Within DFT-HSE06, Ga substituting for W in free-standing monolayer 2H-WSe₂ (remark: not checked against measurements) is found to have a formation energy when neutral (from solid Ga and bcc W) of 3.89 eV.

Ni substituting for S in free-standing monolayer 2H-MoS₂ was studied in DFT-HSE06 (remark: a hybrid suits the metal reservoir poorly; a lower bound, as the guest's own compounds aren't counted; not checked against measurements), where its E_f (q = 0, Mo-rich, μ_Ni = μ(fcc Ni)) equals 1.74 eV and its E_f (q = 0, S-rich, μ_Ni = μ(fcc Ni)) equals 3.20 eV.

Within rev-vdW-DF2, Fe_W+V_S defect complex in free-standing 2H-WS₂ single layer (remark: not checked against measurements) is found to have a formation energy when neutral (from bcc Fe, bcc W and α-S) of 4.41 eV.